{"compound": "Li2B3N3Br2", "space_group": "P321", "system": "wavelength: 1064", "method": "crystal optics for second-harmonic generation (r2SCAN's bands, shifted to HSE06's gap)", "refractive-index anisotropy at 1064 nm": 0.183, "minimum phase-matchable second-harmonic wavelength λSH [nm]": 251}
{"compound": "GaVO4", "space_group": "#82", "system": "wavelength: 1064", "method": "crystal optics for second-harmonic generation (r2SCAN's bands, shifted to HSE06's gap)", "refractive-index anisotropy at 1064 nm": 0.013}
{"compound": "RbKAgPS4", "space_group": "I-4", "system": "wavelength: 1064", "method": "crystal optics for second-harmonic generation (r2SCAN's bands, shifted to HSE06's gap)", "refractive-index anisotropy at 1064 nm": 0.074, "minimum phase-matchable second-harmonic wavelength λSH [nm]": 536}
{"compound": "RbHg(CO3)F", "space_group": "#174", "system": "wavelength: 1064", "method": "crystal optics for second-harmonic generation (r2SCAN's bands, shifted to HSE06's gap)", "refractive-index anisotropy at 1064 nm": 0.109, "minimum phase-matchable second-harmonic wavelength λSH [nm]": 382}
{"compound": "CaBeSiO4", "space_group": "I-4", "system": "wavelength: 1064", "method": "crystal optics for second-harmonic generation (r2SCAN+rVV10's bands, shifted to HSE06's gap)", "refractive-index anisotropy at 1064 nm": 0.012, "minimum phase-matchable second-harmonic wavelength λSH [nm]": 655}
{"compound": "RbSr(CO3)F", "space_group": "#187", "system": "wavelength: 1064", "method": "crystal optics for second-harmonic generation (PBE's bands, shifted to HSE06's gap)", "refractive-index anisotropy at 1064 nm": 0.094, "minimum phase-matchable second-harmonic wavelength λSH [nm]": 216}